DFT results

According to transition-state theory on optB88-vdW//r2SCAN+rVV10, the reaction O-H* + Ni(dmap)2 → O-Ni(dmap)* + Hdmap (Ni(dmap)2 = bis(1-dimethylamino-2-propoxo)nickel) on amorphous SiO₂ film surface with an areal OH density of 4.1/nm² (1.45 nm² periodic slab, gas held at 10 Pa) (remark: not checked against measurements; one patch of a glass that a learned potential made; the slab has a lower form; with estimated vibrations) has a Arrhenius activation energy of desorption of the gaseous product (250 °C) of 1.24 eV and a log10 of the rate constant of desorption of the gaseous product in s⁻¹ (250 °C) of 7.9.
At the transition-state theory on r2SCAN+rVV10 level, the reaction FC6H4NH2* → FC6H4NH2 at a full inhibitor layer of FC6H4NH2 (bound by FC6H4NH2 + OH* → C6H5NF* + H2O; 3.3 per nm²) on amorphous HfO₂ film surface with an areal OH density of 6.7/nm² (1.19 nm² of surface per supercell) (remark: this method missed its lab check on layers' densities and losses; one patch of a glass that a learned potential made) shows a Arrhenius activation energy of desorption of the gaseous product (250 °C) of 1.18 eV, a log10 of the prefactor of desorption of the gaseous product in s⁻¹ (250 °C) of 18.1 and a log10 of the rate constant of desorption of the gaseous product in s⁻¹ (250 °C) of 6.7.
At the transition-state theory on ωB97M-V//r2SCAN+rVV10 level, the reaction MoH2(C5H5)* + H2 → MoH3* + CpH on Si(100)-(2×1), with one H on each dimer atom, carrying the product of Si-H* + MoCp2H2 → Si-MoH2(C5H5)* + CpH (1.18 nm² periodic slab, gas held at 10 Pa) (remark: not checked against measurements; the precursor's own reaction is doubtful) shows a Arrhenius activation energy of desorption of the gaseous product (250 °C) of 3.01 eV and a log10 of the rate constant of desorption of the gaseous product in s⁻¹ (250 °C) of -10.8.